Simulation summary

Compound, Space group, System, Functional, Remark, net magnetic moment of the simulation cell (spin only) [μB], Largest single-site spin moment (m_max) [μB]
WCrS₂Se₂, P3m1, "As_S (next to 3 Cr), under -2% of biaxial strain in the (0001) plane, 1 in 8", PBE+D3(BJ), doubtful, 0.112, 0.080
ordered Sn₀.₅Si₀.₅O₂, Cmmm, "V_Si⁰, 24-atom cell", DFT-LDA, -, 3.956, 0.357